DFT results

HSE06 predicts that a Re-for-Ga substitution in α-GaN (charge +2, spin 1, about C3v symmetry, nucleus: N with 4 Ga at 1.93 to 1.96 Å, 4.95 Å from the atom with the most spin, mean of 3 alike) has a ¹⁴N HFC principal value A_ii (lowest in magnitude) of 0.47 MHz, a nitrogen-14 hyperfine interaction tensor eigenvalue with the middle absolute value of 0.48 MHz, an A(¹⁴N) principal value (largest in magnitude) of 0.91 MHz and a core-polarization contribution to the ¹⁴N isotropic hyperfine coupling constant of -0.09 MHz.